First-principles data

At the r2SCAN ΔSCF on r2SCAN+rVV10 geometries level, an O atom (bonded to C, and to Ga of the surface; accepting an H bond from O) of intact adsorbed HCOOH on hydroxylated (010) face of beta-Ga2O3 bearing 5.8 terminal and 5.8 bridging OH groups per square nanometer (coverage 0.73 per nm²) (remark: its lab check passed, but had no case like this; partly dissociated, with a bond stretched by over 18%; at best metastable, as a reacted form is lower) shows an O 1s binding energy (referenced to the vacuum level of the adsorbate-free surface, calibrated to one measured line) of 537.82 eV, a ΔEB(O 1s) relative to the substrate line of 2.08 eV, an initial-state component of the O 1s binding energy shift with respect to the substrate line of 1.11 eV and an O 1s core-level shift from the substrate line (final-state part only) of 0.97 eV.